First-principles data

| Formula | Space group | Case | Theory | Remark | Energy relative to the P4/mmm ordering with 100% unlike pairs [meV per atom] |
|---|---|---|---|---|---|
| Al4NiCoRu2 | No. 123 | P4/mmm site ordering, fraction of unlike pairs = 33% | SCAN | doubtful: it includes the strain energy of another functional's geometry | 47.96 |
| Zn2Rh4TiMg | No. 119 | - | N12 | doubtful: it includes the strain energy of another functional's geometry | 11.45 |
| Ga2ZnCuRh4 | No. 123 | P4/mmm site ordering, fraction of unlike pairs = 67% | vdW-DF-C09 | doubtful: it includes the strain energy of another functional's geometry | 18.64 |
| Zn2Ni4TiGe | No. 71 | - | TM | doubtful: it includes the strain energy of another functional's geometry | -3.078 |
| HfTiIr4Zn2 | I-4m2 | - | rev-vdW-DF2 | doubtful: it includes the strain energy of another functional's geometry | 74.81 |
| ordered Mg0.5Zn0.5Rh2Ga | No. 123 | P4/mmm site ordering, fraction of unlike pairs = 67% | SOGGA | doubtful: it includes the strain energy of another functional's geometry | 13.34 |
| Zn2Rh4TiGe | No. 123 | P4/mmm site ordering, fraction of unlike pairs = 33% | SevenNet-l3i5 (machine-learned potential) | - | -2.872 |
| AuCuSr4As2 | No. 123 | P4/mmm site ordering, fraction of unlike pairs = 67% | DFT (r2SCAN) | - | 79.58 |